First-principles data

Task: estimate the rev-vdW-DF2 result for the dissociation of Al(N(CH3)2)F2* into Al(N(CH3)2)F* and F* on Al-terminated Ni2Al3(10-11) (remark: this method puts whole depositions too far uphill).
Answer: energy of reaction with all species adsorbed separately 0.36 eV

Q: What does rev-vdW-DF2 on r2SCAN+rVV10 geometries give for the reaction Si-Si + H2 → Si-H + H-Si of one molecule with one Si-Si bond in SiOₓ (amorphous, x = 1.5, cell formula Si44O66) (mean over 2 typical bonds) (remark: the same calculation in r2SCAN+rVV10 missed its lab check on reaction energies; the glass is a bond-switching model)?
A: The product-state energy with the free molecule plus empty glass as the zero of energy (negative = more stable) is 0.64 eV.

Task: estimate the HSE06-D3(BJ)//r2SCAN+rVV10 with a ωB97M-V cluster correction result for the reaction N-H* + SiMe2Cl2 → N-SiMe2Cl* + HCl (first ligand exchange) on β-Si3N4(0001) slab with 6.0 NH2 and 6.0 NH surface sites per nm² (1.50 nm² cell) (remark: not checked against measurements; other bonds change too).
Answer: energy of reaction ΔE_r (reactants and products both separated) -0.10 eV, E(adsorbed products before desorption) − E(separated reactants) -1.09 eV and gaseous product desorption energy 0.99 eV

Task: estimate the optB88-vdW//rev-vdW-DF2 result for the reaction Co(CH3CH(CH3)NCHCNCH(CH3)CH3)(iPr-dad)* → Co(iPr-dad)* + CH3CH(CH3)NCHCNCH(CH3)CH3* on Co/Si-terminated CoSi2(110) (iPr-dad: 1,4-diisopropyl-1,4-diazabutadiene) (remark: this method puts whole depositions too far uphill).
Answer: energy of reaction with all species adsorbed separately -2.01 eV

Q: What does rev-vdW-DF2 give for the reaction HfH(cyclo[CCHCHCHCH])Cp(NH)Cl* → HfH(cyclo[CCHCHCHCH])(NH)Cl* + (Cp)* on Hf/N-terminated HfN(100) (remark: this method puts whole depositions too far uphill)?
A: The energy of reaction with all species adsorbed separately is 0.01 eV.

Q: What does RPBE//r2SCAN+rVV10 give for the reaction GaCl2* → GaCl* + Cl* (decomposition of an adsorbed fragment; the group's Cl moves to a surface In atom that is three or more bonds from its site, and its Ga atom bonds to a surface N atom that is two bonds from its site) at two bonded surface atoms (In-H and N-GaCl2) on otherwise clean InN(10-10) (1.61 nm² cell) (remark: not checked against measurements; the initial surface has a lower form; the surface rearranged as it relaxed)?
A: The reaction energy, E(products) − E(reactants) is -0.46 eV.

Task: estimate the HSE06-D3(BJ)//r2SCAN+rVV10 result for the reaction Zr(NMe2)4 → Zr(NMe2)3* + NMe2* (dissociative adsorption) on bare (-111) surface of monoclinic HfO2 (1.31 nm² cell) (remark: not checked against measurements; other bonds change too).
Answer: overall reaction energy, from the separated reactants to the product -3.47 eV

Q: What does rev-vdW-DF2 give for the reaction CH3CH2I* → CH3CHI* + H* on Rh(111) precovered with 9.9 F per nm² (1.01 nm² cell) (remark: not checked against measurements; an adsorbed state may be short-lived)?
A: The energy of reaction with all species adsorbed separately is 0.28 eV.

Q: What does optB88-vdW//rev-vdW-DF2 give for the dissociation of adsorbed TiF4 into adsorbed TiF3 and F on Si/Ti-terminated C54 TiSi2(131) (a < b < c setting) (remark: this method puts whole depositions too far uphill)?
A: The energy of reaction with all species adsorbed separately is -0.87 eV.

Task: estimate the rev-vdW-DF2 result for Ir(CH2CHCH2)3* dissociation to Ir(CH2CHCH2)2(CH2CCH2)* + H* on CH3C/Ir(111) with 5.0 CH3C species/nm² (1.61 nm² cell) (remark: this method puts whole depositions too far uphill).
Answer: energy of reaction with all species adsorbed separately -1.96 eV

Q: What does PBE0-D3(BJ) on r2SCAN+rVV10 geometries give for the reaction Hf-O + H2 → Hf-H + H-O of one molecule with one Hf-O bond in La2Hf2O7 in non-crystalline form (at one 1.98 Å bond picked for a low transition state, with the attacked Hf bonded to 6 O, and the leaving O to 1 Hf and 2 La at angles of 106° and 128° to the bond) (remark: the same calculation in r2SCAN+rVV10 missed its lab check on reaction energies; a learned potential made the glass; other bonds change too; the search is unsure in glasses with a metal; the attacked bond doesn't fully break; the energy may include a settling of the glass)?
A: The product-state energy with the free molecule plus empty glass as the zero of energy (negative = more stable) is 0.28 eV.

Task: estimate the r2SCAN+rVV10//rev-vdW-DF2 result for the elementary step AlH(CH3)2I* → Al(CH3)2I* + H* on the Al/Cu-terminated η2-CuAl(001) surface, with cell axes ordered b < c < a (remark: this method puts whole depositions too far uphill).
Answer: energy of reaction with all species adsorbed separately -0.06 eV